{"formula": "tetragonal lead titanium oxide", "case": "Re at the Ti position", "xc": "DD-RSH-CAM", "ZPL energy for hole capture by the 0 charge state [eV]": 2.00, "Franck–Condon shift for hole capture at charge 0 [eV]": 1.12, "average phonon energy ⟨ħω⟩ for hole trapping at a defect of charge 0 [meV]": 77, "lower bound on the electron–phonon coupling strength (Huang–Rhys S) for hole capture at defect charge 0": 14.5, "classical barrier for nonradiative hole capture in charge state 0 [eV]": 0.18, "emission peak energy for radiative hole capture in charge state 0 [eV]": 0.89}
{"formula": "bare TiN(100) surface with no adsorbates", "case": "band of the rock of CH3 bonded to Si (the 3rd highest in wavenumber of 3 such; one mode per cell) at the reacting site after the step SiMe3Cl → SiMe3* + Cl*, in-plane cell area of 1.2 nm²", "xc": "DFT-PBEsol", "remark": "not checked against measurements; the product may have lower forms", "IR band intensity per simulation cell (electric field along the surface normal) [km/mol]": 0.0}
{"formula": "product complex of the gas-phase ligand exchange Mo((CH3)3CN)2Cl2 + AlH3 → MoH((CH3)3CN)2Cl + AlH2Cl", "case": "2S+1 = 1", "xc": "ωB97X-D3(BJ)", "entropy relative to the separated reactants at 298 K and 1 bar [J/(mol K)]": -170.4, "molybdenum–aluminum interatomic distance for the additional bond joining the reactants [Å]": 2.77, "MBO of the extra Mo–Al bond between the two reactants": 0.24, "molybdenum–hydrogen interatomic distance for the additional bond joining the reactants [Å]": 1.99, "MBO of the extra Mo–H bond between the two reactants": 0.38, "nitrogen–aluminum interatomic distance for the additional bond joining the reactants [Å]": 1.94}
{"formula": "the reaction HCOOH* → COOH* + H* on Ru(0001) precovered with 2.5 acac per nm²", "case": "1.59 nm² cell, acac: acetylacetonate", "xc": "optB88-vdW//rev-vdW-DF2", "remark": "not checked against measurements", "ΔE of reaction with adsorbates at infinite separation [eV]": -0.90}
{"formula": "cubic diamond (carbon)", "case": "Ag on a lattice site, Q = -2, S = 1/2, point group ~Cs", "xc": "DFT-HSE06", "combined contribution of all silver atoms to the net spin magnetisation [electrons]": 0.23, "combined contribution of all carbon atoms to the net spin magnetisation [electrons]": 0.77}
{"formula": "β-Si3N4(0001) with 6.0 NH2 and 6.0 NH per nm²", "case": "Zr atom (in C6H18N3Zr; bonded to 3 N, and to 2 N of the surface) of the adsorbed product of the step N-Zr(NEtMe)3* + NH3 → N-Zr(NH2)(NEtMe)2* + HNEtMe (earlier: Zr(NEtMe)4 binds at N-H and loses NEtMe as HNEtMe), coverage 0.67 per nm²", "xc": "r²SCAN+rVV10", "remark": "the product may have lower forms", "minimum Zr–N bond length [Å]": 2.07, "longest Zr–N bond [Å]": 2.13, "shortest Zr–N bond length to the surface [Å]": 2.15, "max. Zr-N bond length (adsorbate-substrate) [Å]": 2.61, "height above the topmost non-hydrogen atom of the adsorbate-free surface [Å]": 1.5}
{"formula": "gas-phase adduct of MoI4 with SiHCl3 preceding the silylation step that forms Mo(SiCl3)I3 and HI", "case": "S = 1", "xc": "r²SCAN-D4//ωB97X-D3(BJ)", "remark": "not checked against measurements", "enthalpy relative to the separated reactants at 298 K [kJ mol⁻¹]": -6.2}
{"formula": "amorphous In-Ga-Zn-O (In:Ga:Zn = 3:1:2)", "case": "Ga atom (bonded to 4 O; 3.39 Å from the defect) at an O vacancy holding two H (charge 0; as two H on metals; the missing O was bonded to 4 In; nearest metals In at 2.1 Å, In at 2.2 Å, In at 2.5 Å, In at 2.5 Å and Ga at 3.6 Å)", "xc": "HSE06 on r²SCAN geometries", "remark": "such values missed their lab check; a learned potential made the glass", "⁷¹Ga quadrupole coupling C_Q (eQV_zz/h) [MHz]": 9.7}
{"formula": "clean silver (111) surface", "case": "ordered monolayer of the thiol C11H25NS (R-SH → RS* + ½ H2, R = 11-aminoundecyl), 1-molecule cell, 4.63 molecules/nm²", "xc": "rev-vdW-DF2", "remark": "this kind of calculation missed its lab check; without the metal adatoms that real thiolates bind", "SAM thickness (uncoated surface's top atom to molecules' top atom, H atoms excluded) [Å]": 14.3}
{"formula": "amorphous HfAl2O5 network", "case": "reaction Al-O + H2 → Al-H + H-O of one molecule with one Al-O bond, saddle-point configuration, one Al–O bond (1.8 Å) picked for low saddle-point energy, attacked Al bound to 4 O, leaving O shared by 3 Al, angles of 120° and 131° with this bond", "xc": "r²SCAN+rVV10", "remark": "a learned potential made the glass; other bonds change too", "Bader charge on the attacked Al atom [e]": 2.49, "Bader effective charge of the departing O atom [e]": -1.56, "QTAIM charge of the molecule's attacking H atom [e]": -0.46, "Bader charge on the transferred H atom [e]": 0.35}
{"formula": "amorphous Ga-Zn-O with Ga:Zn = 2:1", "case": "Zn atom (bonded to 4 O; to 5 O without the defect; 3.17 Å from the defect) at interstitial H (charge +1; as a hydroxyl; nearest metals Zn at 2.4 Å, Ga at 2.4 Å, Ga at 2.5 Å, Zn at 2.6 Å and Ga at 2.7 Å)", "xc": "DFT-r2SCAN", "remark": "not checked against measurements; a learned potential made the glass; without the cell's charged background, about 0.2 eV higher per unit of positive charge; with the core hole its sign may differ", "initial-state ΔBE(Zn 1s) vs. the Zn mean in the defect-free film [eV]": 0.38, "defect-induced initial-state shift in the Zn 1s binding energy of the same atom [eV]": 0.18}
{"formula": "pristine Al(111)", "case": "band of the Al-Cl stretch of Cl bonded to Al and Mo (2 modes per cell) at the reacting site after the step MoCl5 → MoCl4* + Cl*, in-plane cell area of 1.1 nm²", "xc": "DFT-PBEsol", "remark": "the product may have lower forms", "average length of the bonds undergoing the stretching vibration [Å]": 2.319}
{"formula": "diamond cubic elemental silicon", "case": "defect pair of Sn on a lattice site and Te on a lattice site, charge +1, spin 1/2, about C3v symmetry, nucleus: Si with 4 Si at 2.35 to 2.36 Å, 5.76 Å from the atom with the most spin, mean of 6 alike", "xc": "r²SCAN on HSE06 geometries", "remark": "probably depends on the cell's size", "spin-up minus spin-down electron count in the atom's Voronoi cell [electrons]": 0.007}
{"formula": "clean cobalt (0001) surface", "case": "ordered monolayer of the carboxylic acid C19H38O2 (R-COOH → RCOO* + ½ H2, R = octadecyl), 1-molecule cell, 3.81 molecules/nm²", "xc": "BEEF-vdW on rev-vdW-DF2 geometries", "remark": "not checked against measurements; uncertain by about 0.2 μB", "spin moment of the ferromagnetic slab after coating minus that before [μB per molecule]": 0.0}
{"formula": "H3PO4-induced rupture of the Si-O linkage in the Si(C2H5)(OH)2-OSiH3 cluster (a model of a low-k film or a silane monolayer) in aqueous solution", "case": "explicit solvation by 3 further H2O, 1 mol dm⁻³ etchant, by an associative mechanism", "xc": "ωB97M-V/C-PCM//B3LYP-D4", "remark": "this method missed its lab check", "ΔG of the product complex vs. separated reactants (25 °C) [kJ mol⁻¹]": 26.1}
{"formula": "bare Mo(110)", "case": "C atom (bonded to H, 2 C and Ru; one of 5 alike) of intact adsorbed RuCp2, coverage 0.89 per nm²", "xc": "PBEsol ΔSCF on r²SCAN+rVV10 geometries", "remark": "not checked against measurements; partly dissociated, with a bond stretched by over 18%", "E_B(C 1s) + Φ(adsorbate-free surface) − E_B(C 1s, C bonded to H, 2 C and Ru in RuCp2 gas) [eV]": -0.74}